When Li on Ga's site next to a vacancy of O in β-Ga2O3 in C2/m (charge -2, on the O site with 3 Ga at 1.84 to 1.94 Å and the Ga site with 6 O at 1.94 to 2.07 Å, atom: Ga with 3 O at 1.90 to 1.95 Å and 1 Ga at 2.46 Å, 1.6 Å from the defect) is calculated with r2SCAN ΔSCF (remark: such values missed their lab check, which had only other elements), the Ga 2p binding energy shift with respect to the corresponding site in the pristine bulk is -0.98 eV, the Ga 2p core-level shift with respect to the site-averaged pristine bulk value is -0.93 eV, the initial-state component of the gallium 2p XPS chemical shift, referenced to the same crystallographic site in the defect-free host is -0.56 eV and the ΔEB(Ga 2p) due to final-state effects (vs. the same site in the pristine host) is -0.42 eV.